| Compound | Symmetry | Case | Method | Remark | Result |
|---|---|---|---|---|---|
| KICl2 | R-3m | - | LDA | - | lowest ω_opt(Γ) (< 0 if imaginary) 19.02 cm-1 |
| ZnBe2MgS4 | P-42m | biaxial ε∥ = +1%, (001) plane | SOGGA | - | lowest ω_opt(Γ) (< 0 if imaginary) 109.3 cm-1 |
| Pt2Ta2HfS10 | C2/m | biaxial ε∥ = -1.5%, (100) plane | rVV10 | - | lowest ω_opt(Γ) (< 0 if imaginary) 47.54 cm-1 |
| perovskite FeSrO3 | - | - | r2SCAN | - | lowest ω_opt(Γ) (< 0 if imaginary) 168.9 cm-1 |
| Cu2Ni3Y | P6/mmm | - | MACE-MPA-0 (machine-learned potential) | - | lowest ω_opt(Γ) (< 0 if imaginary) 59.84 cm-1 |
| Hg4ZnSe2Te3 | R3m | -2% biaxial strain in the (11-20) plane | Stillinger-Weber (force field) | - | lowest ω_opt(Γ) (< 0 if imaginary) 23.63 cm-1 |
| alpha-N | Pa-3 | at 3 GPa | vdW-DF3-opt1 | doubtful: the result may have an error that comes from the set-up or the analysis | lowest ω_opt(Γ) (< 0 if imaginary) 34.54 cm-1 |
| AgGaTe2 | I-42d | +1.5% biaxial strain in the (110) plane | HSE06 | - | lowest ω_opt(Γ) (< 0 if imaginary) 34.27 cm-1 |
| GaInO3 | R3c | biaxial ε∥ = +1.5%, (0001) plane | PBEsol | - | lowest ω_opt(Γ) (< 0 if imaginary) 130.1 cm-1; κl,avg (300 K) 8.198 W/(m·K); lattice contribution to the thermal conductivity normal to the c axis at room temperature 8.117 W/(m·K); phonon thermal conductivity along the c-axis at room temperature 8.359 W/(m·K); directionally averaged lattice thermal conductivity at room temperature without isotope scattering 8.216 W/(m·K) |
| BaKOH | P4/nmm | - | SevenNet-l3i5 (machine-learned potential) | - | lowest ω_opt(Γ) (< 0 if imaginary) -110.7 cm-1 |
| AlZrC2 | P4/mmm | - | SevenNet-0 (machine-learned potential) | - | lowest ω_opt(Γ) (< 0 if imaginary) 197.4 cm-1 |
| In2GaAl2Sb5 | Imm2 | - | PBEsol | - | lowest ω_opt(Γ) (< 0 if imaginary) 35.38 cm-1; κl,avg (300 K) 10.90 W/(m·K); directionally averaged lattice thermal conductivity at room temperature without isotope scattering 10.98 W/(m·K) |
| RuSi | Pnma | on the lattice of PtSi | r2SCAN | - | lowest ω_opt(Γ) (< 0 if imaginary) 107.8 cm-1 |
| W2S | P4/nmm | - | r2SCAN+D3(BJ) | - | lowest ω_opt(Γ) (< 0 if imaginary) 67.05 cm-1 |
| SnCoMn2 | F-43m | - | PBEsol | doubtful | lowest ω_opt(Γ) (< 0 if imaginary) 189.9 cm-1 |
| ThOHI | R-3m | - | HSE06+D3(BJ) | - | lowest ω_opt(Γ) (< 0 if imaginary) 53.22 cm-1 |